Calculated properties

- monoclinic ZrO2 (space group P21/c), C on O's site next to Ge on Zr's site, in its lowest form at each charge: r2SCAN (remark: not checked against measurements) lowest eigenvalue of the elastic dipole tensor in charge state +4, with the Fermi level at the VBM (positive for lattice expansion) -4.1 eV, intermediate principal component of the defect elastic dipole in charge state +4, Fermi energy at the valence-band maximum, positive for a defect that expands the host 10.7 eV, highest principal component of the elastic dipole tensor, P$_{max}$ (charge state +4, Fermi level at the valence band maximum, positive for expansion of the host) 20.1 eV
- alpha-CaF$_{2}$, Ni interstitial (Ni$_\text{i}$), at the lowest point of the migration energy curve: PBEsol (remark: a rival form or path lies close; the supercell may bias an open shell's anisotropy; not checked against measurements) lowest eigenvalue of the elastic dipole tensor in charge state +2, with the Fermi level at the VBM (positive for lattice expansion) 8.0 eV, intermediate principal component of the defect elastic dipole in charge state +2, Fermi energy at the valence-band maximum, positive for a defect that expands the host 8.0 eV, highest principal component of the elastic dipole tensor, P$_{max}$ (charge state +2, Fermi level at the valence band maximum, positive for expansion of the host) 15.2 eV
- 2H-AlN, Li replacing Al complexed with Ca replacing Al (Li$_\text{Al}$–Ca$_\text{Al}$), ground-state structure at each charge state q: r2SCAN (remark: the pair may not be bound; not checked against measurements) lowest eigenvalue of the elastic dipole tensor in charge state -3, with the Fermi level at the VBM (positive for lattice expansion) -3.9 eV, intermediate principal component of the defect elastic dipole in charge state -3, Fermi energy at the valence-band maximum, positive for a defect that expands the host 35.7 eV, highest principal component of the elastic dipole tensor, P$_{max}$ (charge state -3, Fermi level at the valence band maximum, positive for expansion of the host) 35.8 eV
- hexagonal GeO$_{2}$, F interstitial (F$_\text{i}$), at the lowest point of the migration energy curve: HSE06 (remark: a rival form or path lies close; not checked against measurements) lowest eigenvalue of the elastic dipole tensor in charge state +1, with the Fermi level at the VBM (positive for lattice expansion) 0.7 eV, intermediate principal component of the defect elastic dipole in charge state +1, Fermi energy at the valence-band maximum, positive for a defect that expands the host 1.8 eV, highest principal component of the elastic dipole tensor, P$_{max}$ (charge state +1, Fermi level at the valence band maximum, positive for expansion of the host) 3.1 eV
- CuAu-I ordered In$_{0.5}$Ga$_{0.5}$As, vacancy on the In sublattice complexed with Te replacing As (V$_\text{In}$–Te$_\text{As}$), ordered phase of the alloy, minimum-energy defect configuration at each q: r2SCAN (remark: not checked against measurements) lowest eigenvalue of the elastic dipole tensor in charge state -1, with the Fermi level at the VBM (positive for lattice expansion) -11.7 eV, intermediate principal component of the defect elastic dipole in charge state -1, Fermi energy at the valence-band maximum, positive for a defect that expands the host -5.3 eV, highest principal component of the elastic dipole tensor, P$_{max}$ (charge state -1, Fermi level at the valence band maximum, positive for expansion of the host) -1.4 eV
- alpha-Al$_{2}$O$_{3}$, Y replacing Al complexed with C replacing Al (Y$_\text{Al}$–C$_\text{Al}$), ground-state structure at each charge state q: HSE06 (remark: the supercell may bias an open shell's anisotropy; not checked against measurements) lowest eigenvalue of the elastic dipole tensor in charge state 0 (positive for lattice expansion) 13.9 eV, middle principal value of the elastic dipole tensor P$_{ij}$ at q = 0 (positive = expands the crystal) 21.2 eV, maximum eigenvalue of the elastic dipole tensor P$_{ij}$ for q = 0 (positive = expansive) 30.2 eV
- ordered Hf$_{0.5}$Zr$_{0.5}$O$_{2}$ (space group No. 7), vacancy on the O sublattice complexed with Sc replacing Hf (V$_\text{O}$–Sc$_\text{Hf}$), ordered phase of the alloy, minimum-energy defect configuration at each q: DD-r²SCAN (remark: not checked against measurements) lowest eigenvalue of the elastic dipole tensor in charge state -1, with the Fermi level at the VBM (positive for lattice expansion) -3.8 eV, intermediate principal component of the defect elastic dipole in charge state -1, Fermi energy at the valence-band maximum, positive for a defect that expands the host -2.9 eV, highest principal component of the elastic dipole tensor, P$_{max}$ (charge state -1, Fermi level at the valence band maximum, positive for expansion of the host) 2.4 eV
- monoclinic HfO$_{2}$ (space group No. 14), W replacing Hf complexed with Mg replacing Hf (W$_\text{Hf}$–Mg$_\text{Hf}$), ground-state structure at each charge state q: HSE06 (remark: the supercell may bias an open shell's anisotropy; not checked against measurements) lowest eigenvalue of the elastic dipole tensor in charge state -2, with the Fermi level at the VBM (positive for lattice expansion) -7.2 eV, intermediate principal component of the defect elastic dipole in charge state -2, Fermi energy at the valence-band maximum, positive for a defect that expands the host -4.8 eV, highest principal component of the elastic dipole tensor, P$_{max}$ (charge state -2, Fermi level at the valence band maximum, positive for expansion of the host) 3.4 eV
- C (space group No. 227), substitutional O complexed with substitutional Be (O$_\text{C}$–Be$_\text{C}$), ground-state structure at each charge state q: HSE06 lowest eigenvalue of the elastic dipole tensor in charge state -1, with the Fermi level at the VBM (positive for lattice expansion) 6.3 eV, intermediate principal component of the defect elastic dipole in charge state -1, Fermi energy at the valence-band maximum, positive for a defect that expands the host 9.4 eV, highest principal component of the elastic dipole tensor, P$_{max}$ (charge state -1, Fermi level at the valence band maximum, positive for expansion of the host) 32.9 eV
- diamond cubic Si (space group No. 227), Sb–vacancy pair (V$_\text{Si}$–Sb$_\text{Si}$), ground-state structure at each charge state q: HSE06 (remark: the spin is unsure) lowest eigenvalue of the elastic dipole tensor in charge state -1, with the Fermi level at the VBM (positive for lattice expansion) -22.5 eV, intermediate principal component of the defect elastic dipole in charge state -1, Fermi energy at the valence-band maximum, positive for a defect that expands the host 0.3 eV, highest principal component of the elastic dipole tensor, P$_{max}$ (charge state -1, Fermi level at the valence band maximum, positive for expansion of the host) 0.3 eV
- zinc-blende GaAs (space group F-43m), Ga on As's site next to S on As's site, in its lowest form at each charge: DD-r²SCAN lowest eigenvalue of the elastic dipole tensor in charge state 0 (positive for lattice expansion) -3.3 eV, middle principal value of the elastic dipole tensor P$_{ij}$ at q = 0 (positive = expands the crystal) 2.4 eV, maximum eigenvalue of the elastic dipole tensor P$_{ij}$ for q = 0 (positive = expansive) 3.0 eV
- alpha-quartz SiO2 (space group P3221), vacancy of O next to a vacancy of Si, in its lowest form at each charge: r2SCAN (remark: depends on the cell's size; not checked against measurements) lowest eigenvalue of the elastic dipole tensor in charge state -2, with the Fermi level at the VBM (positive for lattice expansion) -31.2 eV, intermediate principal component of the defect elastic dipole in charge state -2, Fermi energy at the valence-band maximum, positive for a defect that expands the host -16.7 eV, highest principal component of the elastic dipole tensor, P$_{max}$ (charge state -2, Fermi level at the valence band maximum, positive for expansion of the host) 5.3 eV
- zinc-blende SiC, Pt replacing Si (Pt$_\text{Si}$), ground-state structure at each charge state q: r2SCAN (remark: not checked against measurements) lowest eigenvalue of the elastic dipole tensor in charge state +1, with the Fermi level at the VBM (positive for lattice expansion) 6.7 eV, intermediate principal component of the defect elastic dipole in charge state +1, Fermi energy at the valence-band maximum, positive for a defect that expands the host 6.7 eV, highest principal component of the elastic dipole tensor, P$_{max}$ (charge state +1, Fermi level at the valence band maximum, positive for expansion of the host) 12.8 eV
- sphalerite (ZnS), vacancy on the Zn sublattice complexed with Mg replacing Zn (V$_\text{Zn}$–Mg$_\text{Zn}$), at the lowest point of the migration energy curve: HSE06 (remark: a rival form or path lies close; not checked against measurements) lowest eigenvalue of the elastic dipole tensor in charge state -2, with the Fermi level at the VBM (positive for lattice expansion) -1.5 eV, intermediate principal component of the defect elastic dipole in charge state -2, Fermi energy at the valence-band maximum, positive for a defect that expands the host -0.9 eV, highest principal component of the elastic dipole tensor, P$_{max}$ (charge state -2, Fermi level at the valence band maximum, positive for expansion of the host) -0.7 eV
- beta-Ga2O3 (space group C2/m), Hf on Ga's site next to Li on Ga's site, in its lowest form at each charge: r2SCAN (remark: not checked against measurements) lowest eigenvalue of the elastic dipole tensor in charge state -1, with the Fermi level at the VBM (positive for lattice expansion) 10.8 eV, intermediate principal component of the defect elastic dipole in charge state -1, Fermi energy at the valence-band maximum, positive for a defect that expands the host 11.2 eV, highest principal component of the elastic dipole tensor, P$_{max}$ (charge state -1, Fermi level at the valence band maximum, positive for expansion of the host) 12.7 eV
- wurtzite GaN, Zn replacing Ga complexed with Fe replacing Ga (Zn$_\text{Ga}$–Fe$_\text{Ga}$), ground-state structure at each charge state q: r2SCAN (remark: not checked against measurements) lowest eigenvalue of the elastic dipole tensor in charge state 0 (positive for lattice expansion) -2.4 eV, middle principal value of the elastic dipole tensor P$_{ij}$ at q = 0 (positive = expands the crystal) 3.2 eV, maximum eigenvalue of the elastic dipole tensor P$_{ij}$ for q = 0 (positive = expansive) 3.4 eV